Compound & Symmetry & System & Functional & Remark & Result \\
\hline
Ir2AuZn3 & No. 65 & (110) surface plane, outermost layer half a plane of Au, subsurface Zn & DFT-r2SCAN & - & direction-averaged surface stress (tensile positive) 2.7 N/m \\
C14 ZrOs2 & - & (0001) surface plane, outermost layer half a plane of Os, subsurface Zr & DFT-r2SCAN & - & direction-averaged surface stress (tensile positive) 1.6 N/m \\
Sc3Pd12Sn & P4/mmm & - & DFT-r2SCAN & - & Sc–Pd nearest-neighbor distance 2.80 Å; NN Pd–Pd separation 2.81 Å; Pd–Sn nearest-neighbor distance 2.82 Å \\
Zn2AlO2N & No. 36 & point defect O_N & DD-RSH-CAM & - & (+1/0) CTL above the VBM 4.36 eV; (+1/0) CTL below the CBM 0.05 eV \\
monoclinic hafnium oxide & - & N_O–Li_i & DFT-r2SCAN & - & (+3/+2) CTL above the VBM 0.75 eV; (+2/0) CTL above the VBM 0.62 eV \\
NaIO2F2 & No. 63 & (110) surface plane, outermost layer half a plane of Na, subsurface F & DFT-r2SCAN & - & theoretical electronic band gap of the surface 4.84 eV \\
ordered Hg0.25Cd0.75Te & No. 215 & point defect F_Te & DFT-HSE06 & - & (+1/-1) CTL above the VBM 1.01 eV; (+1/-1) CTL below the CBM 0.11 eV \\
usovite (Ba2CaMgAl2F14) & - & (001) surface plane, outermost layer half a plane of Ca, subsurface F, from the bulk band edges & DFT-r2SCAN & - & E_vac − E_VBM 8.12 eV \\
BiCr3(BO3)4 & No. 155 & (11-23) surface plane, outermost layer O (out of BO), subsurface half a plane of B, Bi, half a plane of O, O, O (out of 3 O), half a plane of Cr, BO, 2 O, half a plane of O and Cr, from the bulk band edges & r²SCAN+U & - & electron affinity 2.80 eV \\
cubic pyrochlore yttrium pyrogermanate & - & point defect V_O, Wyckoff position 48f (0.42, 0.12, 0.12) & r²SCAN with HSE06 band edges & further charges may be stable & (+2/0) CTL above the VBM 3.42 eV; (+2/0) CTL below the CBM 1.77 eV; (0/-1) CTL above the VBM 5.02 eV; (0/-1) CTL below the CBM 0.17 eV; (-1/-2) CTL above the VBM 5.15 eV; (-1/-2) CTL below the CBM 0.04 eV \\
HgBeSe2 & No. 122 & point defect Eu_Hg & r²SCAN with HSE06 band edges & - & number of unpaired spins in charge state +1 6; number of unpaired spins in charge state 0 7 \\
Sc2(SeO3)2(SeO4) & P21/c & Se vacancy, site 4e at 0.29 0.1 0.05 & r²SCAN with HSE06 band edges & - & number of unpaired spins in charge state +2 0.00; number of unpaired spins in charge state +1 1; number of unpaired spins in charge state 0 0.00; number of unpaired spins in charge state -1 1; number of unpaired spins in charge state -2 0.00 \\
CsRb2CdH5 & No. 140 & point defect Rb_Cs, equilibrated with the crystal's decomposition phases & r²SCAN with HSE06 band edges & - & charge-state +2 formation energy (E_F at the VB maximum) -1.80 eV; charge-state +1 formation energy (E_F at the VB maximum) -0.46 eV; charge-state 0 formation energy (E_F at the VB maximum) 0.05 eV \\
chalcopyrite Ga0.5Al0.5As & - & vanadium-for-Ga substitution & DFT-HSE06 & - & (0/-1) CTL above the VBM 1.54 eV; (0/-1) CTL below the CBM 0.54 eV \\
La2Si3O9 & No. 12 & (11-2) surface plane, outermost layer O, subsurface O and 2 O & DFT-r2SCAN & - & surface energy σ 0.93 J/m² \\
Mg2GeO4 (magnesium orthogermanate) & No. 74 & point defect Ge_i & DD-RSH-CAM & further charges may be stable & (+4/+2) CTL above the VBM 4.95 eV; (+4/+2) CTL below the CBM 1.97 eV; (+2/0) CTL above the VBM 5.47 eV; (+2/0) CTL below the CBM 1.44 eV \\
BaSb2B2O7 & No. 155 & point defect K_Ba, under the most favorable growth conditions for the defect & r²SCAN with HSE06 band edges & further charges may be stable & defect formation energy E^f for a mid-gap Fermi level 1.35 eV \\
SrPdWO6 & No. 149 & (11-22) surface plane, outermost layer O, subsurface 2 O & DFT-r2SCAN & - & outward displacement of the outermost O atoms relative to the slab centre -0.23 Å \\
niobium tin carbide MAX phase & - & (10-11) surface plane, outermost layer Sn, subsurface Nb and C & DFT-r2SCAN & - & vacuum work function 3.80 eV \\
hexagonal La2O3 & P-3m1 & Al on La's site next to Sr on La's site & DFT-r2SCAN & - & (0/-1) CTL above the VBM 0.23 eV \\
hexagonal perovskite Ba3MgIr2O9 & - & (10-10) surface plane, outermost layer half a plane of Ba2Mg2, subsurface O & DFT-r2SCAN & - & vacuum work function 2.94 eV \\
MnHP2O7 & P21/c & (001) surface, ending in Mn over HO4 & r²SCAN+U & - & outward displacement of the outermost Mn atoms relative to the slab centre -0.82 Å \\
NdNiB5O10 & No. 14 & (10-1) surface plane, outermost layer O, subsurface B (out of BO), half a plane of O, O (out of BO) and O, from the bulk band edges & r²SCAN+U & 4f levels left out & electron affinity 3.92 eV \\
hcp hafnium & No. 194 & dilute-limit Ti incorporation & DFT-r2SCAN & it replaces Hf & solution enthalpy referenced to the pure solute element 0.17 eV; heat of solution ΔH_sol at the solubility limit 0.19 eV; relaxation volume ΔV_rel -4.8 Å³ per solute atom \\